| Crystal | Space group | System | Theory | Remark | Result | expt. |
|---|---|---|---|---|---|---|
| Nd₃B₂N₄ | No. 71 | - | DFT-r2SCAN | - | volume 13.4 Å³ per atom | - |
| calcium ferrite-type CaAl₂O₄ | No. 62 | indium-on-calcium substitution (In(Ca)) | the study of a defect (r2SCAN, against HSE06's band edges) | - | E_form (mid-gap Fermi level, growth conditions favoring the defect) 1.10 eV | - |
| Rb₂Sn₃Br₈ | No. 12 | - | DFT-HSE06 | - | theoretical E_gap 3.27 eV | - |
| Ba₈CdNi₇F₃₂ | No. 1 | - | r2SCAN+U | the magnetic order is undecided | highest magnetic moment on any atom 1.73 μB; magnetisation μ0M 0.03 T; energy of the lowest non-ferromagnetic order relative to the ferromagnetic state -24 meV per magnetic atom | - |
| Dy₂RhAl₄Si₂ | No. 139 | - | DFT-r2SCAN | - | volume 18.5 Å³ per atom | - |
| Sc₂Ti₂O₇ | No. 227 | - | DFT-HSE06 | - | net magnetization 0.00 Bohr magnetons per atom | - |
| LiYSiO₄ | No. 62 | - | DFT-r2SCAN | - | net magnetization 0.00 Bohr magnetons per atom | - |
| YAlSiO₅ | No. 55 | - | DFT-r2SCAN | - | net magnetization 0.00 Bohr magnetons per atom | - |
| Cr₁₅Ta₁₆PoO₈₈ | No. 160 | - | r2SCAN+rVV10 | - | E_form -2.32 eV per atom | - |
| Ta3AlC2 | P63/mmc | (10-10) surface | DFT-r2SCAN | - | F adsorption energy (r2SCAN) -1.969 eV | - |
| Eu3HgO | Pm-3m | - | r2SCAN+rVV10 | - | modulus of rigidity (G) 29 GPa; elastic modulus (E) 75 GPa | - |
| wurtzite-stannite Cu₂HgSiSe₄ | - | - | DFT-r2SCAN | - | theoretical density 6.19 g/cm^3; signed distance to the hull of all other phases (positive above) -3 meV/atom; cohesive energy 3.23 eV per atom | density = 6.248 g/cm³ (wurtz-stannite, 300 K, X-ray) |
| In₄Se₃ (tetraindium triselenide) | No. 58 | (010) surface plane | r2SCAN+rVV10 | - | specific surface energy 0.38 J m-2 | - |
| WTeO6 | P21/c | - | derived from HSE06, and from the study of self-trapping (r2SCAN+rVV10, with the carrier's self-interaction removed), with any spin-orbit correction | - | theoretical Eg (incl. any SOC shift) − STH level depth 1.71 eV | - |
| Cd₅OS₄ | No. 119 | (100) surface plane | band alignment in G0W0 (on r2SCAN's bands) | - | quasiparticle ionisation energy (IE) from G_0W_0 7.10 eV; one-shot GW electron affinity at the most stable facet 5.16 eV | - |
| La₃CuGeSe₇ | No. 173 | - | r2SCAN+rVV10 | - | E_form -1.65 eV per atom | - |
| Ta4BTe8 | Pbam | - | DFT-r2SCAN | - | E_form -0.48 eV per atom | - |
| MgZr₂O₅ | No. 63 | - | DFT-HSE06 | - | theoretical lowest direct bandgap 6.16 eV; theoretical E_gap with SO coupling 6.03 eV | - |
| Sc₄TaRu₅ | No. 123 | (111) surface plane | DFT-r2SCAN | - | specific surface energy 2.37 J m-2 | - |
| perovskite PbRuO₃ | No. 62 | (001) surface plane | RPBE | - | E_ads(O) from RPBE 1.16 eV | - |
| Tl₂SnSeS₂ | No. 12 | - | G0W0 with spin-orbit coupling | - | theoretical E_gap 1.64 eV | - |
| Th₂Pd | No. 140 | - | DFT-r2SCAN | - | modulus of rigidity (G) 20 GPa; elastic modulus (E) 57 GPa | - |
| K₂SiSeS₂ | No. 12 | - | r2SCAN+rVV10 | - | theoretical density 2.48 g/cm^3; signed distance to the hull of all other phases (positive above) 4 meV/atom; cohesive energy 3.83 eV per atom | - |
| Mg₈FeIr₇F₄₈ | No. 148 | - | DFT-r2SCAN | the magnetic order is undecided | net magnetization 0.05 Bohr magnetons per atom | - |
| Th₂PdZn₁₆ | No. 160 | - | DFT-r2SCAN | - | incompressibility 106 GPa | - |
| AgHg₂InSe₄ | No. 82 | - | r2SCAN+rVV10 | - | volume 28.3 Å³ per atom | - |
| Rh₃PtH | No. 221 | - | DFT-r2SCAN | - | theoretical density 14.23 g/cm^3; signed distance to the hull of all other phases (positive above) 53 meV/atom; cohesive energy 4.84 eV per atom; density of states at the Fermi level 1.40 per eV per atom | - |
| Zr₄MnCu | No. 97 | - | DFT-r2SCAN | - | net magnetization 0.00 Bohr magnetons per atom | - |
| In₁₆BiAs₁₅ | No. 217 | - | HSEsol | - | volume 28.1 Å³ per atom | - |
| TiGeSi | No. 63 | (151) surface plane | DFT-r2SCAN | - | specific surface energy 1.31 J m-2 | - |
| Sr₂Pd₃As₃ | No. 63 | - | DFT-r2SCAN | - | net magnetization 0.00 Bohr magnetons per atom | - |
| 2H-tungsten diselenide | - | - | G0W0 with spin-orbit coupling | - | theoretical E_gap 1.39 eV | band gap = 1.2 eV (n-type) |